ordered Cd0.5Hg0.5S0.5Se0.5 (Pm), point defect Bi_Cd (site 1 of 2), 1 in 8 by PBEsol (remark: doubtful) → ΔE_sub 1.64 eV
HfRuCoAl (F-43m), point defect Sn_Al, 1 in 8 by LDA → near-Fermi-level density of states (DOS, window half-width ≈ 0.4 eV) 0.391 states/eV per atom
TaW3S3Se5 (P3m1), neutral point defect H_i, 36-atom cell by HSE06+D3(BJ) → near-Fermi-level density of states (DOS, window half-width ≈ 0.4 eV) 0.101 states/eV per atom
HgZnSn2Sb4 (I-4), Fe substituting for Sn (site 2 of 2), 1 in 8 by PBEsol (remark: doubtful) → ΔE_sub 1.54 eV
Ti7Cr6(10-11) (R-3m), 12.3 Å film by PBEsol → calculated electronic band gap 0.00 eV
NaSr4Ta3O12 (Im-3m) by r²SCAN (remark: doubtful) → hole effective mass mh* harmonically averaged over directions 2.712 m_0
Cs2BiF6 (Fm-3m), (111) surface, 21.5 Å film by HSE06 (remark: doubtful: the average over energy may be far from the value at the Fermi level itself, and can even change the other way) → near-Fermi-level density of states (DOS, window half-width ≈ 0.2 eV) 0.521 states/eV per atom
Y3NiAl3Ge2 (P31m) by HSE06 → near-Fermi-level density of states (DOS, window half-width ≈ 0.4 eV) 0.381 states/eV per atom